DFT results

Calculations on substitutional Mn on the Ni sublattice at the Σ9 (221)/[1-10] STGB in CsCl-type NiAl (substituting for Ni 1.3 Å from the boundary plane, one solute atom per 0.74 nm²) with DFT-r2SCAN (remark: not checked against measurements) yield a segregation energy E_seg (zero: solute substituting in bulk NiAl, negative: bound) of -0.28 eV.